At the r2SCAN+D3(BJ) level, a titanium atom occupying an antimony lattice site (Ti(Sb)) in a sheet of SbBO3 (1 in 6) (remark: doubtful) shows an ionization potential of 4.12 eV.
According to r2SCAN+rVV10, a sheet of CaMgP2Se6 (R3) (1 layer) has an ionization potential of 6.51 eV.
According to PBEsol, a Hg2ZnSTe2(100) slab (#119) (6.5 Å film) has an ionization potential of 5.00 eV.
At the r2SCAN level, a 2D slab of InAsS3 shows an ionization potential of 6.04 eV.
At the HSEsol level, a SiN2(001) slab (#205) (8.9 Å film) shows an ionization potential of 6.71 eV.
At the r2SCAN level, a 2D slab of HfZr3S8 shows an ionization potential of 6.78 eV.
According to mBEEF, the (001) surface of MgB2C2 (Pnnm) (6.9 Å film) has an ionization potential of 5.25 eV.
At the HISS level, a Mg2Zn2Se3Te(010) slab (#8) (6.3 Å film) shows an ionization potential of 6.59 eV.